Calculated properties

| formula | space group | system | method | remark | result | experiment |
|---|---|---|---|---|---|---|
| In4ScLa | No. 191 | - | SevenNet-0 (machine-learned potential) | - | bulk modulus K 50 GPa | - |
| AlTiCo10 | No. 44 | - | r2SCAN | doubtful | enthalpy of formation -0.06 eV/atom | - |
| Zn6AgBa | No. 123 | - | HSE06 | doubtful | DOS within ~0.2 eV of E_F 0.420 states/eV per atom | - |
| RbBrF2 | No. 166 | -2.25% (0001) biaxial strain, out-of-plane dimension fixed | HSE06 | without LO-TO splitting | highest Γ-point phonon frequency 482 1/cm | - |
| SiC | No. 25 | - | GW (G0W0 from r2SCAN) | - | calculated minimum direct band gap 1.415 eV | SiC (3C, F-43m): smallest direct gap 6.0 eV (298 K) |
| Ni3Mo | No. 223 | - | r2SCAN+rVV10 | - | enthalpy of formation 0.00 eV/atom | - |
| Ga2In2AsP2Sb | No. 3 | under an applied pressure of 1.5 GPa | SevenNet-l3i5 (machine-learned potential) | - | atomic volume 25.8 Å3/atom | - |
| K2CdSiSe4 | I-42m | - | HSE06 | - | enthalpy of formation -0.98 eV/atom | - |
| Y2Cu2GeSn | No. 187 | - | r2SCAN | - | enthalpy of formation -0.69 eV/atom | - |
| AlNaS2 | No. 122 | - | PET-OMAD-S (machine-learned potential) | - | G_Hill 13.91 GPa; VRH-averaged elastic modulus E 36.72 GPa; second-order elastic constant C11 77.91 GPa; second-order elastic constant C12 27.50 GPa; second-order elastic constant C13 29.54 GPa; second-order elastic constant C33 28.48 GPa | - |
| In2IClBr4 | No. 1 | - | MS0 | - | calculated energy band gap 2.96 eV | - |
| CaMo2O4 | I41/amd | +1.2% uniaxial strain along [100] | r2SCANh | - | calculated energy band gap 2.01 eV | - |
| GaGe2Sb | No. 122 | - | HSE06 | - | atomic volume 26.2 Å3/atom | - |
| SnSi6C | No. 111 | - | SCAN+rVV10 | - | enthalpy of formation 0.31 eV/atom | - |
| AlNbTi | No. 44 | - | HSE06 | - | DOS within ~0.2 eV of E_F 0.693 states/eV per atom; mean Fermi speed 3.763 10⁵ m/s | - |
| CrB-type YSi | No. 63 | -0.8% axial strain in the [100] direction | PET-OMat-S (machine-learned potential) | without LO-TO splitting | highest Γ-point phonon frequency 332 1/cm | - |
| Zr3Mo2Ti3C8 | No. 156 | - | PET-OMAD-S (machine-learned potential) | - | atomic volume 13.9 Å3/atom | - |
| V4NbZr | No. 216 | - | rev-vdW-DF2 | - | DOS within ~0.2 eV of E_F 1.657 states/eV per atom | - |
| InLiSSe | No. 24 | -1.5% axial strain in the [100] direction | HSE06 | - | calculated energy band gap 2.87 eV | - |
| ZnNi2IrB | No. 123 | - | PBEsol | - | atomic volume 11.5 Å3/atom | - |
| LiYS2 | I41/amd | - | HSEsol+SOC | - | calculated energy band gap 2.73 eV | - |
| PtSn2S3Se3 | P3m1 | - | DD-r2SCANH | - | calculated energy band gap 0.96 eV | - |
| In4P3As | No. 156 | [0001] axis strained by +2.4%, remaining dimensions unchanged | PET-MAD-S 1.6 (machine-learned potential) | without LO-TO splitting | highest Γ-point phonon frequency 318 1/cm | - |
| InRuSc2 | No. 123 | under an applied pressure of 1.5 GPa | r2SCAN | - | DOS within ~0.2 eV of E_F 0.312 states/eV per atom; mean Fermi speed 6.053 10⁵ m/s | - |